Formula, System, Functional, Remark, "Number of contacts from film N to electrode V, normalized by interface area [per nm²]", Shortest N(film)–V(electrode) distance [Å], Average N(film)–V(electrode) bond length [Å], "Number of contacts from film Al to electrode V, normalized by interface area [per nm²]", Shortest Al(film)–V(electrode) distance [Å], Average Al(film)–V(electrode) bond length [Å]
a shorted capacitor of wurtzite Al0.67Sc0.33N (0001) between V(001) electrodes, "8 cation planes thick, ordered alloy with zigzag chains of the rarer cation, bcc V strained to fit the film, single domain, at the interface that the polarization points away from", r2SCAN+rVV10, not checked against measurements; the electrode is strained by up to 5.4%; an interface reacted, 26.5, 1.91, 2.05, 20.5, 2.62, 2.94